| crystal | symmetry | case | functional | remark | result |
|---|---|---|---|---|---|
| orthorhombic KNa3C4N4 | Fmm2 | - | DFT (LDA) | - | directionally averaged hole effective mass (harmonic mean) 3.617 m_e |
| HfNi2Si2 | I4/mmm | at 5 GPa | DFT-PBEsol | without LO-TO splitting | highest Γ-point phonon frequency 543 cm⁻¹ |
| tetragonal TiSi2C3 | I-4m2 | -0.75% axial strain in the [001] direction | PBEsol+DMFT | - | largest persistent d-electron local moment in the paramagnet 0.024 μ_B; maximum short-time (τ = 0) d-shell moment 1.441 μ_B |
| Ag2NaInBr4 | P2/m | - | DFT-PBEsol | - | bulk modulus 33 GPa |
| rhombohedral magnesium aluminum telluride (MgAl2Te4) | R-3m | - | BEEF-vdW | - | bulk modulus 18 GPa |
| trigonal In4Al2As3Sb3 | P3m1 | at the lattice parameters of In4Ga2As3Sb3 | DFT-PBEsol | - | calculated VBM–CBM gap 0.00 eV |
| rhombohedral La2SeF2Cl2 | R-3m | - | DFT (LDA) | - | ΔH_f -3.19 eV/atom |
| orthorhombic Sr2CoRuFe2Si4 | C222 | - | MACE-MPA-0 (machine-learned potential) | - | G_H 57.40 GPa; Young's modulus E in the Hill approximation 137.2 GPa; Poisson's ratio from the Hill-averaged bulk and shear moduli 0.196; v_L (polycrystal) 5.324 km s⁻¹; transverse wave speed c_T in a polycrystalline solid 3.276 km s⁻¹; Debye temperature (elastic) 415.6 K |
| TiWCu | P4/nmm | +3.6% biaxial strain in the (110) plane | DFT-r2SCAN | - | mean atomic volume 15.2 Å^3/atom |
| tetragonal rutile SnO2 | - | biaxially strained by -3.6% in the (100) plane | DFT-HSE06 | - | frequency of the lowest Γ-point optical mode (negative values denote imaginary frequencies) 138.3 cm⁻¹ |
| monoclinic bismuth rhodium iodide (BiRhI6) | C2 | -2.25% axial strain in the [100] direction | HSE06+D3(BJ) | doubtful: the k-points may have missed a band edge, or a crossing of bands | calculated VBM–CBM gap 1.72 eV |
| tetragonal Fr5HF4 | I4/m | - | DD-r²SCANH+SOC | - | calculated minimum vertical band gap 6.059 eV |